DFT results

Calculations on the In_Ga defect in Ca5Ga2Al (Fmmm, orthorhombic) (substituted fraction x = 1/8) with DFT-r2SCAN yield an a-axis lattice constant of 11.41 Å, a b lattice parameter of 11.39 Å, a unit-cell parameter c of 14.87 Å, an average distance from the dopant site to its nearest neighbor of 2.640 Å and a relative change in volume per atom of 1.064 %. With DFT-HSE06, we obtain for Ru2Ta2C3 (P-1, triclinic) a computed band-gap energy of 0.00 eV. Calculations on AlGaTeSe4 (I-4) with PET-OMAD-S (machine-learned potential) yield an isotropic aggregate VS of 2.100 km s⁻¹ and a θD from the mean sound velocity of 234.3 K. Calculations on the Cu_Zn defect in Zn2AlNO2 (Cmc21, orthorhombic) (substituted fraction x = 1/12) with SevenNet-l3i5 (machine-learned potential) yield a substitution energy E_sub of 2.05 eV. Calculations on the (110) facet of MgRuGa (I4mm, tetragonal) (9.0 Å thick film) with MS1 yield a mean density of states in a window of roughly ±0.2 eV centred on EF of 0.585 states/eV per atom. Calculations on the (010) surface of Ga2SSeTe (Cm) (5.8 Å film) with DFT-r2SCAN yield a computed smallest direct gap of 2.022 eV. Calculations on the (010) surface of InGaAlP3 (Cc) (17.8 Å film) with DFT-HSE06 yield an electron affinity (EA) of 3.87 eV. Calculations on TaMo3Se6Te2 (P1) with optB88-vdW yield a mean density of states in a window of roughly ±0.4 eV centred on EF of 0.388 states/eV per atom. With DD-RSH-CAM, we obtain for the neutral Vac_Te defect in FrRb3Te2 (P-4m2, tetragonal) (24 atoms per supercell) a computed widest gap in the density of states around EF of 1.663 eV and a computed energy gap between occupied and unoccupied states of 1.559 eV. Calculations on the (001) facet of ZrNbO4 (C2/m, monoclinic) (6.4 Å thick film) with MACE-MPA-0 (machine-learned potential) yield a γ_surf of 0.55 J/m2. With DFT-PBEsol, we obtain for a (001)-oriented film of MgScPt (film thickness ~8 Å, plane indexed on the ordered lattice) a vacuum work function of 3.46 eV. With evGW@r²SCAN, we obtain for the neutral Li_i defect in RbScCr2O8 (C2/m, monoclinic) (36 atoms per supercell) a computed energy gap between occupied and unoccupied states of 3.531 eV. With DFT (LDA), we obtain for Zr4Ti3N7 (P-1, triclinic) a mean density of states in a window of roughly ±0.4 eV centred on EF of 0.383 states/eV per atom. Calculations on Hf6InGaN (P3m1, trigonal) with DFT-r2SCAN yield an atomic volume of 18.8 Å³ per atom. With DFT-r2SCAN, we obtain for trilead tetraoxide (Pb3O4) (P42/mbc, tetragonal) a formation enthalpy of -1.17 eV per atom. When it is measured, the formation enthalpy is -718.4 kJ/mol (298.15 K). With DFT-r2SCAN, we obtain for a (110)-oriented film of Mg2YAg (roughly 7 Å in thickness, outermost Mg sites occupied by Hg) a vacuum work function of 3.61 eV.